Computed values

When an O atom (bonded to 2 In and 1 Zn at 1.93 to 2.26 Å) in non-crystalline In–Ga–Zn oxide with [In]:[Ga]:[Zn] = 3:1:2 (non-defective cell, melt-quench realization 5) is calculated with HSE06 on r2SCAN geometries (remark: such values missed their lab check; a learned potential made the glass; the sign means little, as η is near 1), the ¹⁷O quadrupolar coupling constant C_Q is -3.26 MHz. We ran r2SCAN with semicore states on an O atom (bonded to 1 In, 1 Ga and 2 Zn at 1.89 to 2.26 Å) in low-density amorphous InGaZnO$_4$ (4.75 g/cm³) (non-defective cell, melt-quench realization 2) (remark: such values missed their lab check; a learned potential made the glass) and found that its ¹⁷O quadrupolar coupling constant C_Q is -3.15 MHz. We ran r2SCAN with semicore states on an O atom (bonded to 4 Zn at 1.89 to 1.96 Å) in amorphous GaZnO_x (Ga/Zn = 1/5) (non-defective cell, melt-quench realization 1) (remark: such values missed their lab check; a learned potential made the glass) and found that its ¹⁷O quadrupolar coupling constant C_Q is -1.25 MHz. When an O atom (bonded to 3 In and 1 Zn at 2.08 to 2.26 Å) in amorphous InZnO_x (In/Zn = 5/1) (non-defective cell, melt-quench realization 2) is calculated with DFT-r2SCAN (remark: such values missed their lab check; a learned potential made the glass; the sign means little, as η is near 1), the ¹⁷O quadrupolar coupling constant C_Q is 2.05 MHz and the asymmetry parameter η of the electric field gradient tensor is 0.92. When an O atom (bonded to 3 Ga; 2.91 Å from the defect) at an O vacancy (charge +2; the missing O was bonded to 3 Ga; nearest metals Ga at 1.7 Å, Ga at 2.0 Å, Ga at 2.0 Å, Ga at 3.0 Å and Ga at 3.5 Å) in a-Ga$_2$O$_3$ is calculated with LAK on r2SCAN geometries (remark: such values missed their lab check; a learned potential made the glass; includes a lasting rearrangement of the glass), the ¹⁷O quadrupolar coupling constant C_Q is 6.10 MHz. When an O atom (bonded to 1 In and 2 Ga; 3.43 Å from the defect) at an O vacancy (charge +2; the missing O was bonded to 2 In and 1 Ga; nearest metals In at 2.4 Å, Ga at 2.6 Å, Ga at 2.8 Å, In at 3.0 Å and Ga at 3.2 Å) in non-crystalline In–Ga–Zn oxide with [In]:[Ga]:[Zn] = 1:2:1 is calculated with LAK on r2SCAN geometries (remark: such values missed their lab check; a learned potential made the glass), the ¹⁷O quadrupolar coupling constant C_Q is 4.07 MHz. When an O atom (neighbours Ga at 1.86 Å (which has 4 O), Ga at 1.89 Å (4 O), Zn at 1.96 Å (4 O); 3.16 Å from the defect) at an O vacancy (charge +2; the missing O was bonded to 2 Ga and 1 Zn; nearest metals Zn at 2.7 Å, Ga at 2.7 Å, Ga at 3.1 Å, Zn at 3.7 Å and Ga at 3.8 Å) in amorphous GaZnO_x (Ga/Zn = 1/1) is calculated with HSE06 on r2SCAN geometries (remark: such values missed their lab check; a learned potential made the glass; the sign means little, as η is near 1), the ¹⁷O quadrupolar coupling constant C_Q is 6.43 MHz and the asymmetry parameter η of the electric field gradient tensor is 0.92. When an O atom (bonded to 2 In and 1 Ga; 2.73 Å from the defect) at an O vacancy holding two H (charge 0; as two H on metals; the missing O was bonded to 2 In and 1 Zn; nearest metals In at 2.1 Å, In at 2.1 Å, Zn at 2.2 Å, In at 3.2 Å and Zn at 3.2 Å) in non-crystalline In–Ga–Zn oxide with [In]:[Ga]:[Zn] = 5:1:3 is calculated with HSE06 on r2SCAN geometries (remark: such values missed their lab check; a learned potential made the glass), the ¹⁷O quadrupolar coupling constant C_Q is 3.84 MHz. We ran LAK on r2SCAN geometries on an O atom (bonded to 3 Zn; to 4 Zn without the defect; 2.96 Å from the defect) at interstitial H (charge -1; as H on metal; nearest metals Zn at 1.6 Å, Zn at 1.6 Å, Zn at 2.6 Å, Zn at 2.8 Å and Zn at 3.5 Å) in amorphous GaZnO_x (Ga/Zn = 1/2) (remark: such values missed their lab check; a learned potential made the glass; usually not the lowest form at this charge; includes a lasting rearrangement of the glass) and found that its ¹⁷O quadrupolar coupling constant C_Q is 4.19 MHz. When an O atom (bonded to 2 Ga and 1 Zn; 3.60 Å from the defect) at an O vacancy holding one H (charge -1; as H on metal; the missing O was bonded to 2 Ga and 1 Zn; nearest metals Ga at 1.4 Å, Zn at 1.5 Å, Ga at 2.1 Å, Zn at 3.1 Å and Ga at 3.3 Å) in amorphous GaZnO_x (Ga/Zn = 2/1) is calculated with LAK on r2SCAN geometries (remark: such values missed their lab check; a learned potential made the glass; metals trap two of the electrons, and in HSE06 such forms are almost never as stable as charge +1; the sign means little, as η is near 1), the ¹⁷O quadrupolar coupling constant C_Q is -5.14 MHz. When an O atom (bonded to 1 In, 1 Ga and 1 Zn; 2.89 Å from the defect) at an O vacancy (charge 0; the missing O was bonded to 2 Ga and 1 Zn; nearest metals Ga at 1.4 Å, Ga at 1.6 Å, Zn at 1.7 Å, Ga at 3.1 Å and Ga at 3.5 Å) in non-crystalline In–Ga–Zn oxide with [In]:[Ga]:[Zn] = 1:1:4 is calculated with HSE06 on r2SCAN geometries (remark: such values missed their lab check; a learned potential made the glass; the sign means little, as η is near 1), the ¹⁷O quadrupolar coupling constant C_Q is -3.41 MHz. We ran DFT-r2SCAN on an O atom (bonded to 3 In and 1 Zn at 2.09 to 2.22 Å) in amorphous InZnO_x (In/Zn = 2/1) (non-defective cell, melt-quench realization 2) (remark: such values missed their lab check; a learned potential made the glass) and found that its ¹⁷O quadrupolar coupling constant C_Q is 1.25 MHz and its asymmetry parameter η of the electric field gradient tensor is 0.58.